Calculated properties

binary-encounter-Bethe (BEB) theory on Hartree-Fock orbitals with an ωB97M-V threshold gives gaseous InS (name: indium monosulfide) (remark: not checked against measurements) a total electron-impact ionization cross section at 70 eV of 8.69 Å², a total electron-impact ionization cross section at 100 eV of 8.09 Å², a total electron-impact ionization cross section at 200 eV of 6.19 Å², a total electron-impact ionization cross section at 500 eV of 3.63 Å² and a total electron-impact ionization cross section at 1000 eV of 2.21 Å².
binary-encounter-Bethe (BEB) theory on Hartree-Fock orbitals with an ωB97M-V threshold gives gaseous FeI(CO)3 (name: tricarbonyliodoiron) (remark: not checked against measurements; Hartree-Fock's electronic state may differ from DFT's; a ground state's spin is unsure) a total electron-impact ionization cross section at 70 eV of 15.1 Å², a total electron-impact ionization cross section at 100 eV of 15.1 Å², a total electron-impact ionization cross section at 200 eV of 12.7 Å², a total electron-impact ionization cross section at 500 eV of 7.88 Å² and a total electron-impact ionization cross section at 1000 eV of 4.92 Å².
binary-encounter-Bethe (BEB) theory on Hartree-Fock orbitals with an ωB97M-V threshold gives gaseous HfBr2 (name: hafnium dibromide) (remark: not checked against measurements; Hartree-Fock's electronic state may differ from DFT's; spin-contaminated) a total electron-impact ionization cross section at 70 eV of 12.7 Å², a total electron-impact ionization cross section at 100 eV of 11.8 Å², a total electron-impact ionization cross section at 200 eV of 8.82 Å², a total electron-impact ionization cross section at 500 eV of 4.95 Å² and a total electron-impact ionization cross section at 1000 eV of 2.95 Å².
binary-encounter-Bethe (BEB) theory on Hartree-Fock orbitals with an ωB97M-V threshold predicts that gaseous WCl3Br (name: bromotrichlorotungsten) (remark: not checked against measurements; Hartree-Fock's electronic state may differ from DFT's) has a total electron-impact ionization cross section at 70 eV of 16.8 Å², a total electron-impact ionization cross section at 100 eV of 16.2 Å², a total electron-impact ionization cross section at 200 eV of 12.6 Å², a total electron-impact ionization cross section at 500 eV of 7.28 Å² and a total electron-impact ionization cross section at 1000 eV of 4.38 Å².
binary-encounter-Bethe (BEB) theory on Hartree-Fock orbitals with an ωB97M-V threshold predicts that gaseous TiF2Cl (name: chlorodifluorotitanium) (remark: not checked against measurements; Hartree-Fock's electronic state may differ from DFT's; may be too high, from the shift of the highest orbital) has a total electron-impact ionization cross section at 70 eV of 8.63 Å², a total electron-impact ionization cross section at 100 eV of 8.66 Å², a total electron-impact ionization cross section at 200 eV of 7.29 Å², a total electron-impact ionization cross section at 500 eV of 4.54 Å² and a total electron-impact ionization cross section at 1000 eV of 2.82 Å².
binary-encounter-Bethe (BEB) theory on Hartree-Fock orbitals with an ωB97M-V threshold gives gaseous WCl2Br2 (name: dibromodichlorotungsten) (remark: not checked against measurements; Hartree-Fock's electronic state may differ from DFT's) a total electron-impact ionization cross section at 70 eV of 17.7 Å², a total electron-impact ionization cross section at 100 eV of 16.9 Å², a total electron-impact ionization cross section at 200 eV of 13.0 Å², a total electron-impact ionization cross section at 500 eV of 7.48 Å² and a total electron-impact ionization cross section at 1000 eV of 4.49 Å².
binary-encounter-Bethe (BEB) theory on Hartree-Fock orbitals with an ωB97M-V threshold gives gaseous WCl5(OH2) (name: aquapentachlorotungsten) (remark: not checked against measurements; its ionization threshold is unsure; Hartree-Fock's electronic state may differ from DFT's) a total electron-impact ionization cross section at 70 eV of 21.0 Å², a total electron-impact ionization cross section at 100 eV of 20.5 Å², a total electron-impact ionization cross section at 200 eV of 16.2 Å², a total electron-impact ionization cross section at 500 eV of 9.48 Å² and a total electron-impact ionization cross section at 1000 eV of 5.73 Å².
binary-encounter-Bethe (BEB) theory on Hartree-Fock orbitals with an ωB97M-V threshold predicts that gaseous Si2Br6 (name: hexabromodisilane) (remark: not checked against measurements) has a total electron-impact ionization cross section at 70 eV of 27.3 Å², a total electron-impact ionization cross section at 100 eV of 25.7 Å², a total electron-impact ionization cross section at 200 eV of 19.2 Å², a total electron-impact ionization cross section at 500 eV of 10.8 Å² and a total electron-impact ionization cross section at 1000 eV of 6.38 Å².
binary-encounter-Bethe (BEB) theory on Hartree-Fock orbitals with an ωB97M-V threshold gives gaseous TiOF (name: fluorooxotitanium) (remark: not checked against measurements; its ionization threshold is unsure; Hartree-Fock's electronic state may differ from DFT's) a total electron-impact ionization cross section at 70 eV of 5.94 Å², a total electron-impact ionization cross section at 100 eV of 6.14 Å², a total electron-impact ionization cross section at 200 eV of 5.40 Å², a total electron-impact ionization cross section at 500 eV of 3.47 Å² and a total electron-impact ionization cross section at 1000 eV of 2.18 Å².
binary-encounter-Bethe (BEB) theory on Hartree-Fock orbitals with an ωB97M-V threshold gives gaseous Sb(OMe)3 (name: trimethoxoantimony) (remark: not checked against measurements) a total electron-impact ionization cross section at 70 eV of 16.1 Å², a total electron-impact ionization cross section at 100 eV of 16.0 Å², a total electron-impact ionization cross section at 200 eV of 13.2 Å², a total electron-impact ionization cross section at 500 eV of 7.91 Å² and a total electron-impact ionization cross section at 1000 eV of 4.84 Å².
binary-encounter-Bethe (BEB) theory on Hartree-Fock orbitals with an ωB97M-V threshold gives gaseous MoBr(CO)2 (name: bromodicarbonylmolybdenum) (remark: not checked against measurements; Hartree-Fock's electronic state may differ from DFT's; a ground state's spin is unsure) a total electron-impact ionization cross section at 70 eV of 13.5 Å², a total electron-impact ionization cross section at 100 eV of 13.3 Å², a total electron-impact ionization cross section at 200 eV of 10.8 Å², a total electron-impact ionization cross section at 500 eV of 6.47 Å² and a total electron-impact ionization cross section at 1000 eV of 3.96 Å².
binary-encounter-Bethe (BEB) theory on Hartree-Fock orbitals with an ωB97M-V threshold predicts that gaseous MoSF2 (name: difluorosulfidomolybdenum) (remark: not checked against measurements; Hartree-Fock's electronic state may differ from DFT's) has a total electron-impact ionization cross section at 70 eV of 8.77 Å², a total electron-impact ionization cross section at 100 eV of 8.88 Å², a total electron-impact ionization cross section at 200 eV of 7.53 Å², a total electron-impact ionization cross section at 500 eV of 4.69 Å² and a total electron-impact ionization cross section at 1000 eV of 2.92 Å².
binary-encounter-Bethe (BEB) theory on Hartree-Fock orbitals with an ωB97M-V threshold gives gaseous Mn(OH)2 (name: dihydroxomanganese) (remark: not checked against measurements; Hartree-Fock's electronic state may differ from DFT's) a total electron-impact ionization cross section at 70 eV of 6.65 Å², a total electron-impact ionization cross section at 100 eV of 6.87 Å², a total electron-impact ionization cross section at 200 eV of 6.08 Å², a total electron-impact ionization cross section at 500 eV of 3.94 Å² and a total electron-impact ionization cross section at 1000 eV of 2.49 Å².
binary-encounter-Bethe (BEB) theory on Hartree-Fock orbitals with an ωB97M-V threshold predicts that gaseous GeF2(NH2) (name: amidodifluorogermanium) (remark: not checked against measurements) has a total electron-impact ionization cross section at 70 eV of 6.59 Å², a total electron-impact ionization cross section at 100 eV of 6.81 Å², a total electron-impact ionization cross section at 200 eV of 5.91 Å², a total electron-impact ionization cross section at 500 eV of 3.73 Å² and a total electron-impact ionization cross section at 1000 eV of 2.33 Å².
binary-encounter-Bethe (BEB) theory on Hartree-Fock orbitals with an ωB97M-V threshold predicts that gaseous CoMe2 (name: dimethylcobalt) (remark: not checked against measurements; its ionization threshold is unsure; Hartree-Fock's electronic state may differ from DFT's) has a total electron-impact ionization cross section at 70 eV of 9.40 Å², a total electron-impact ionization cross section at 100 eV of 9.22 Å², a total electron-impact ionization cross section at 200 eV of 7.55 Å², a total electron-impact ionization cross section at 500 eV of 4.65 Å² and a total electron-impact ionization cross section at 1000 eV of 2.90 Å².
binary-encounter-Bethe (BEB) theory on Hartree-Fock orbitals with an ωB97M-V threshold gives gaseous Ge(CH2Ph)Cl3 (name: (benzyl)trichlorogermane) (remark: not checked against measurements) a total electron-impact ionization cross section at 70 eV of 26.0 Å², a total electron-impact ionization cross section at 100 eV of 25.2 Å², a total electron-impact ionization cross section at 200 eV of 19.7 Å², a total electron-impact ionization cross section at 500 eV of 11.5 Å² and a total electron-impact ionization cross section at 1000 eV of 6.91 Å².
binary-encounter-Bethe (BEB) theory on Hartree-Fock orbitals with an ωB97M-V threshold gives gaseous CFI3 (name: fluorotriiodomethane) (remark: not checked against measurements) a total electron-impact ionization cross section at 70 eV of 17.0 Å², a total electron-impact ionization cross section at 100 eV of 15.9 Å², a total electron-impact ionization cross section at 200 eV of 11.9 Å², a total electron-impact ionization cross section at 500 eV of 6.75 Å² and a total electron-impact ionization cross section at 1000 eV of 4.03 Å².
binary-encounter-Bethe (BEB) theory on Hartree-Fock orbitals with an ωB97M-V threshold gives gaseous FeF2(CO)2 (name: dicarbonyldifluoroiron) (remark: not checked against measurements; Hartree-Fock's electronic state may differ from DFT's) a total electron-impact ionization cross section at 70 eV of 8.74 Å², a total electron-impact ionization cross section at 100 eV of 9.45 Å², a total electron-impact ionization cross section at 200 eV of 8.82 Å², a total electron-impact ionization cross section at 500 eV of 5.94 Å² and a total electron-impact ionization cross section at 1000 eV of 3.83 Å².
binary-encounter-Bethe (BEB) theory on Hartree-Fock orbitals with an ωB97M-V threshold predicts that gaseous RuH (name: ruthenium monohydride) (remark: not checked against measurements; its ionization threshold is unsure; Hartree-Fock's electronic state may differ from DFT's) has a total electron-impact ionization cross section at 70 eV of 6.61 Å², a total electron-impact ionization cross section at 100 eV of 6.35 Å², a total electron-impact ionization cross section at 200 eV of 5.06 Å², a total electron-impact ionization cross section at 500 eV of 3.02 Å² and a total electron-impact ionization cross section at 1000 eV of 1.84 Å².
binary-encounter-Bethe (BEB) theory on Hartree-Fock orbitals with an ωB97M-V threshold predicts that gaseous TiCp2Me2 (name: bis(cyclopentadienyl)dimethyltitanium) (remark: not checked against measurements; Hartree-Fock's electronic state may differ from DFT's) has a total electron-impact ionization cross section at 70 eV of 31.0 Å², a total electron-impact ionization cross section at 100 eV of 30.2 Å², a total electron-impact ionization cross section at 200 eV of 23.9 Å², a total electron-impact ionization cross section at 500 eV of 14.0 Å² and a total electron-impact ionization cross section at 1000 eV of 8.50 Å².
binary-encounter-Bethe (BEB) theory on Hartree-Fock orbitals with an ωB97M-V threshold gives gaseous Sn(vinyl)4 (name: tetravinyltin) (remark: not checked against measurements) a total electron-impact ionization cross section at 70 eV of 23.4 Å², a total electron-impact ionization cross section at 100 eV of 22.4 Å², a total electron-impact ionization cross section at 200 eV of 17.4 Å², a total electron-impact ionization cross section at 500 eV of 9.99 Å² and a total electron-impact ionization cross section at 1000 eV of 6.01 Å².
binary-encounter-Bethe (BEB) theory on Hartree-Fock orbitals with an ωB97M-V threshold predicts that gaseous SnOI (name: iodooxotin) (remark: not checked against measurements) has a total electron-impact ionization cross section at 70 eV of 10.2 Å², a total electron-impact ionization cross section at 100 eV of 9.43 Å², a total electron-impact ionization cross section at 200 eV of 7.04 Å², a total electron-impact ionization cross section at 500 eV of 3.96 Å² and a total electron-impact ionization cross section at 1000 eV of 2.36 Å².
binary-encounter-Bethe (BEB) theory on Hartree-Fock orbitals with an ωB97M-V threshold gives gaseous AlH2(NHMe) (name: dihydrido(methylamido)aluminium) (remark: not checked against measurements) a total electron-impact ionization cross section at 70 eV of 9.05 Å², a total electron-impact ionization cross section at 100 eV of 8.64 Å², a total electron-impact ionization cross section at 200 eV of 6.66 Å², a total electron-impact ionization cross section at 500 eV of 3.82 Å² and a total electron-impact ionization cross section at 1000 eV of 2.29 Å².
binary-encounter-Bethe (BEB) theory on Hartree-Fock orbitals with an ωB97M-V threshold predicts that gaseous Al(allyl) (name: (allyl)aluminium) (remark: not checked against measurements) has a total electron-impact ionization cross section at 70 eV of 11.1 Å², a total electron-impact ionization cross section at 100 eV of 10.4 Å², a total electron-impact ionization cross section at 200 eV of 7.83 Å², a total electron-impact ionization cross section at 500 eV of 4.43 Å² and a total electron-impact ionization cross section at 1000 eV of 2.64 Å².
binary-encounter-Bethe (BEB) theory on Hartree-Fock orbitals with an ωB97M-V threshold predicts that gaseous SbH2(SMe) (name: dihydrido(methanethiolato)antimony) (remark: not checked against measurements) has a total electron-impact ionization cross section at 70 eV of 12.2 Å², a total electron-impact ionization cross section at 100 eV of 11.3 Å², a total electron-impact ionization cross section at 200 eV of 8.38 Å², a total electron-impact ionization cross section at 500 eV of 4.66 Å² and a total electron-impact ionization cross section at 1000 eV of 2.76 Å².
binary-encounter-Bethe (BEB) theory on Hartree-Fock orbitals with an ωB97M-V threshold gives gaseous ZnEt2(OMe2) (name: (dimethyl ether)diethylzinc) (remark: not checked against measurements) a total electron-impact ionization cross section at 70 eV of 21.5 Å², a total electron-impact ionization cross section at 100 eV of 21.1 Å², a total electron-impact ionization cross section at 200 eV of 17.2 Å², a total electron-impact ionization cross section at 500 eV of 10.5 Å² and a total electron-impact ionization cross section at 1000 eV of 6.47 Å².
binary-encounter-Bethe (BEB) theory on Hartree-Fock orbitals with an ωB97M-V threshold predicts that gaseous Pt(PF3)2 (name: bis(trifluorophosphine)platinum) (remark: not checked against measurements; Hartree-Fock's electronic state may differ from DFT's) has a total electron-impact ionization cross section at 70 eV of 15.1 Å², a total electron-impact ionization cross section at 100 eV of 15.8 Å², a total electron-impact ionization cross section at 200 eV of 14.0 Å², a total electron-impact ionization cross section at 500 eV of 9.03 Å² and a total electron-impact ionization cross section at 1000 eV of 5.70 Å².
binary-encounter-Bethe (BEB) theory on Hartree-Fock orbitals with an ωB97M-V threshold predicts that gaseous GeCl3(dmp) (name: trichloro(3-dimethylaminopropyl)germane) (remark: not checked against measurements) has a total electron-impact ionization cross section at 70 eV of 26.7 Å², a total electron-impact ionization cross section at 100 eV of 25.9 Å², a total electron-impact ionization cross section at 200 eV of 20.4 Å², a total electron-impact ionization cross section at 500 eV of 11.8 Å² and a total electron-impact ionization cross section at 1000 eV of 7.15 Å².
binary-encounter-Bethe (BEB) theory on Hartree-Fock orbitals with an ωB97M-V threshold gives gaseous Ti(allyl)Cl3 (name: (allyl)trichlorotitanium) (remark: not checked against measurements; Hartree-Fock's electronic state may differ from DFT's) a total electron-impact ionization cross section at 70 eV of 18.9 Å², a total electron-impact ionization cross section at 100 eV of 18.4 Å², a total electron-impact ionization cross section at 200 eV of 14.5 Å², a total electron-impact ionization cross section at 500 eV of 8.49 Å² and a total electron-impact ionization cross section at 1000 eV of 5.14 Å².
binary-encounter-Bethe (BEB) theory on Hartree-Fock orbitals with an ωB97M-V threshold gives gaseous BiCl2 (name: bismuth dichloride) (remark: not checked against measurements) a total electron-impact ionization cross section at 70 eV of 10.8 Å², a total electron-impact ionization cross section at 100 eV of 10.1 Å², a total electron-impact ionization cross section at 200 eV of 7.58 Å², a total electron-impact ionization cross section at 500 eV of 4.24 Å² and a total electron-impact ionization cross section at 1000 eV of 2.52 Å².
binary-encounter-Bethe (BEB) theory on Hartree-Fock orbitals with an ωB97M-V threshold predicts that gaseous WHCl3 (name: trichlorohydridotungsten) (remark: not checked against measurements; Hartree-Fock's electronic state may differ from DFT's) has a total electron-impact ionization cross section at 70 eV of 13.9 Å², a total electron-impact ionization cross section at 100 eV of 13.4 Å², a total electron-impact ionization cross section at 200 eV of 10.5 Å², a total electron-impact ionization cross section at 500 eV of 6.09 Å² and a total electron-impact ionization cross section at 1000 eV of 3.67 Å².
binary-encounter-Bethe (BEB) theory on Hartree-Fock orbitals with an ωB97M-V threshold gives gaseous GeMe3(SiCl3) (name: trimethyl(trichlorosilyl)germane) (remark: not checked against measurements) a total electron-impact ionization cross section at 70 eV of 23.4 Å², a total electron-impact ionization cross section at 100 eV of 22.5 Å², a total electron-impact ionization cross section at 200 eV of 17.4 Å², a total electron-impact ionization cross section at 500 eV of 9.94 Å² and a total electron-impact ionization cross section at 1000 eV of 5.96 Å².